TlLa₄Te₃(001) in I4/mmm
functional: DFT (r2SCAN)
r2SCAN-calculated energy of nondissociative adsorption of H₂: -0.17 eV

Ag2MgGeS4 in Pc, (010) surface
functional: DFT (r2SCAN)
r2SCAN-calculated energy of nondissociative adsorption of H₂: -0.12 eV

CuZn₂AlS₄(102) in I4̄2m
functional: DFT (r2SCAN)
r2SCAN-calculated energy of nondissociative adsorption of H₂: -0.09 eV

CdAlAsSe(112̄0) in R3m
functional: DFT (r2SCAN)
r2SCAN-calculated energy of nondissociative adsorption of H₂: -0.05 eV

β-Zn2P2O7 in C2/m, (110) surface
functional: DFT (r2SCAN)
r2SCAN-calculated energy of nondissociative adsorption of H₂: -0.12 eV

Mg3ZrCd4 in P4/mmm, (112) surface
functional: DFT (r2SCAN)
r2SCAN-calculated energy of nondissociative adsorption of H₂: -0.56 eV

Y₂BiO₂(001) in I4/mmm
functional: DFT (r2SCAN)
r2SCAN-calculated energy of nondissociative adsorption of H₂: -0.23 eV

Cu3O2(BO3) in P21/c, (100) surface
functional: DFT (r2SCAN)
r2SCAN-calculated energy of nondissociative adsorption of H₂: -0.08 eV

DyCr(BO3)2 in R-3, (10-14) surface
functional: DFT (r2SCAN)
r2SCAN-calculated energy of nondissociative adsorption of H₂: -0.24 eV

CaNb₃O₆(110) in Immm
functional: DFT (r2SCAN)
r2SCAN-calculated energy of nondissociative adsorption of H₂: -0.15 eV

Ag₂Al₂TeSe₃(101) in C2
functional: DFT (r2SCAN)
r2SCAN-calculated energy of nondissociative adsorption of H₂: -0.05 eV

CrFe₃As₄(101) in Pm
functional: DFT (r2SCAN)
r2SCAN-calculated energy of nondissociative adsorption of H₂: -0.11 eV

Ti₄CoN₂(130) in Cmcm
functional: DFT (r2SCAN)
r2SCAN-calculated energy of nondissociative adsorption of H₂: -0.38 eV

Hf₄C₃N(011̄8) in R3̄m
functional: DFT (r2SCAN)
r2SCAN-calculated energy of nondissociative adsorption of H₂: -0.16 eV

InAlN₂(102) in I4̄2d
functional: DFT (r2SCAN)
r2SCAN-calculated energy of nondissociative adsorption of H₂: -0.18 eV

MnCo₂Ga₄(112) in P4/mmm
functional: DFT (r2SCAN)
r2SCAN-calculated energy of nondissociative adsorption of H₂: -0.69 eV